First-principles data

crystal	space group	case	functional	remark	result
amorphous SiO2 slab carrying 4.1 F atoms per nm² of surface	-	etch step (*O)SiF3 + *Si-F → *O-*Si + SiF4(g), where the two that stay were already bonded before the step (SiF4 leaving, with a neighbour's F; once the site has reacted with 1 HF), reaction site: Si, initial bonds to F: 1.56, 1.57 and 1.57 Å, to O: 1.61 Å, bond broken: 1.61 Å, cell area: 1.45 nm²	RPBE//r2SCAN+rVV10	r2SCAN+rVV10 missed its lab check on desorption; one patch of a glass that a learned potential made; one site of one small amorphous model; the surface is metastable, as it has a lower form	reaction energy (to the separated products) 2.40 eV
hydroxylated m-HfO2(-111) with terminal and bridging OH coverages of 2.3 and 2.3 nm⁻²	-	C atom (bonded to 3 H and O; C-O 1.43 Å; one of 3 alike) of intact adsorbed Ti(OMe)4, adsorbed at a surface density of 0.76 × 10¹⁴ per cm²	PBEsol ΔSCF on r2SCAN+rVV10 geometries	its lab check passed, but had no case like this; a bond of the surface opens	core-level C 1s binding energy (from the vacuum level of the adsorbate-free surface, calibrated to one measured line) 291.71 eV
iridium (100) surface, bare before adsorption, with 13.6 × 10¹⁴ I atoms/cm² adsorbed	-	A = 1.18 nm² per surface cell	r2SCAN+rVV10	a rebuilt layer, which a real surface needn't reach	mean Bader charge before the modification (lifted surface Ir bonded to 5 I of the added atoms) -0.06 e; mean Bader charge after the modification (lifted surface Ir bonded to 5 I of the added atoms) 0.11 e
Mo	Im-3m	interstitial B paired with interstitial C, separated by 3.67 Å, 1 host atom adjacent to both, 6 Mo around B, 6 Mo around C, 108-site supercell	r2SCAN	not checked against measurements; the interaction reaches far, so further shells and periodic images may matter	binding energy (positive if they attract) 0.339 eV
gaseous GaMe2Cl	-	name: chlorodimethylgallium	binary-encounter-Bethe (BEB) theory on G0W0 levels//ωB97X-D3(BJ)	not checked against measurements	total electron-impact ionization cross section at 100 eV 12.5 Å²; total electron-impact ionization cross section at 200 eV 9.96 Å²; total electron-impact ionization cross section at 500 eV 6.02 Å²; total electron-impact ionization cross section at 1000 eV 3.74 Å²
reaction Ni(iPr-dad)2(g) + 10 CH3CH(CH3)OH(g) → Ni(s) + 10 CH3C(CH3)O(g) + 4 HCN(g) + 12 CH4(g)	-	iPr-dad: 1,4-diisopropyl-1,4-diazabutadiene	ωB97M-V with measured sublimation enthalpies	this method missed its lab check	reaction enthalpy at 298 K 1.92 eV
Br-terminated Si(100)-(2×1) (one Br per dimer atom)	-	one impact of a neutral 5 eV Cl atom, normal-incidence trajectory, lateral offset 0.93 Å from Br (2.1 Å above top) and 0.70 Å from Si (at top), T = 0 K, depths from the top host atom (positive into the slab)	r2SCAN molecular dynamics	one trajectory, not a mean	depth of the projectile (at 75.3 fs) -3.43 Å; depth of the projectile (at 93.8 fs) -3.48 Å; depth of the projectile (at 133.1 fs) -3.71 Å; depth of the projectile (at 174.6 fs) -4.45 Å; depth of the projectile (at 195.1 fs) -4.91 Å; depth of the projectile (at 237 fs) -5.80 Å
the reaction Ru(C6H6)(chd)* → Ru(cyclo[CCHCHCHCHCH])(chd)* + H* on Ru(0001) precovered with 7.5 CO per nm²	-	1.59 nm² cell, chd: 1,3-cyclohexadiene	optB88-vdW//rev-vdW-DF2	the same calculation in rev-vdW-DF2 missed its lab check on clean surfaces' barriers; the clean surface's cell may differ in width	energy of the transition state less that on the clean surface, both relative to the gas 0.18 eV
Ga1 N1	-	Nb_Ga, lowest formation energy configuration for each q	r2SCAN	not checked against measurements	relaxation volume (charge +1, Fermi level at the valence band top) 6.4 Å³; relaxation volume (charge +1, Fermi level at the conduction band bottom) 12.1 Å³; slope of the formation energy with tensile biaxial strain in the (001) plane (charge +1, Fermi level at the valence band top) -190 meV/%; slope of the formation energy with tensile strain under uniaxial stress along [100] (charge +1, Fermi level at the valence band top, minimum over orientations) -72 meV/%; slope of the formation energy with tensile strain under uniaxial stress along [100] (charge +1, Fermi level at the valence band top, maximum over orientations) -47 meV/%